Calculated properties

[HSE06 + SOC] NbO₂F in Ima2, valence-band holes: Seebeck coefficient S at T = 600 K and doping concentration 1e+18 cm⁻³ = 801 μV K⁻¹, Seebeck coefficient S at T = 600 K and doping concentration 1e+19 cm⁻³ = 603 μV K⁻¹, Seebeck coefficient S at T = 600 K and doping concentration 1e+20 cm⁻³ = 405 μV K⁻¹, Seebeck coefficient S at T = 600 K and doping concentration 1e+21 cm⁻³ = 209 μV K⁻¹
[r2SCAN + SOC] chalcopyrite AgAlS₂ in I4̄2d, valence-band holes: Seebeck coefficient S at T = 600 K and doping concentration 1e+18 cm⁻³ = 801 μV K⁻¹, Seebeck coefficient S at T = 600 K and doping concentration 1e+19 cm⁻³ = 603 μV K⁻¹, Seebeck coefficient S at T = 600 K and doping concentration 1e+20 cm⁻³ = 404 μV K⁻¹, Seebeck coefficient S at T = 600 K and doping concentration 1e+21 cm⁻³ = 204 μV K⁻¹
[r2SCAN + SOC] TlTmS2 in R-3m, holes: Seebeck coefficient S at T = 600 K and doping concentration 1e+18 cm⁻³ = 472 μV K⁻¹, Seebeck coefficient S at T = 600 K and doping concentration 1e+19 cm⁻³ = 277 μV K⁻¹, Seebeck coefficient S at T = 600 K and doping concentration 1e+20 cm⁻³ = 112 μV K⁻¹
[r2SCAN + SOC] AgGaAl₄S₈ in P4̄2m, valence-band holes: Seebeck coefficient S at T = 600 K and doping concentration 1e+18 cm⁻³ = 719 μV K⁻¹, Seebeck coefficient S at T = 600 K and doping concentration 1e+19 cm⁻³ = 520 μV K⁻¹, Seebeck coefficient S at T = 600 K and doping concentration 1e+20 cm⁻³ = 322 μV K⁻¹, Seebeck coefficient S at T = 600 K and doping concentration 1e+21 cm⁻³ = 128 μV K⁻¹
[HSE06 + SOC] Ba₂ZnHfS₅ in Cmc2₁, valence-band holes: Seebeck coefficient S at T = 600 K and doping concentration 1e+18 cm⁻³ = 663 μV K⁻¹, Seebeck coefficient S at T = 600 K and doping concentration 1e+19 cm⁻³ = 466 μV K⁻¹, Seebeck coefficient S at T = 600 K and doping concentration 1e+20 cm⁻³ = 275 μV K⁻¹, Seebeck coefficient S at T = 600 K and doping concentration 1e+21 cm⁻³ = 116 μV K⁻¹
[r2SCAN + SOC] pyrite-type OsS₂ in Pa3̄, mobile electrons (remark: The undoped crystal's own electrons and holes change the coefficient by 10 μV/K or more up to 10¹⁹ per cm³ at 300 K, up to 10¹⁹ at 600 K and up to 10²⁰ at 900 K, and the second set's often at heavier doping and lower temperature too. Those values hang on the gap, and on giving electrons and holes the same relaxation time. r2SCAN usually makes a gap too narrow. HSE06 gives these bands a gap of 0.67 eV): Seebeck coefficient S at T = 600 K and doping concentration 1e+18 cm⁻³ = -88 μV K⁻¹, Seebeck coefficient S at T = 600 K and doping concentration 1e+19 cm⁻³ = -92 μV K⁻¹, Seebeck coefficient S at T = 600 K and doping concentration 1e+20 cm⁻³ = -73 μV K⁻¹
[r2SCAN + SOC] GaP, valence-band holes: Seebeck coefficient S at T = 600 K and doping concentration 1e+18 cm⁻³ = 621 μV K⁻¹, Seebeck coefficient S at T = 600 K and doping concentration 1e+19 cm⁻³ = 424 μV K⁻¹, Seebeck coefficient S at T = 600 K and doping concentration 1e+20 cm⁻³ = 234 μV K⁻¹, Seebeck coefficient S at T = 600 K and doping concentration 1e+21 cm⁻³ = 81 μV K⁻¹
[HSE06 + SOC] Sr3Ca3As4P2 in P-62m, holes: Seebeck coefficient S at T = 600 K and doping concentration 1e+18 cm⁻³ = 507 μV K⁻¹, Seebeck coefficient S at T = 600 K and doping concentration 1e+19 cm⁻³ = 325 μV K⁻¹, Seebeck coefficient S at T = 600 K and doping concentration 1e+20 cm⁻³ = 158 μV K⁻¹, Seebeck coefficient S at T = 600 K and doping concentration 1e+21 cm⁻³ = 56 μV K⁻¹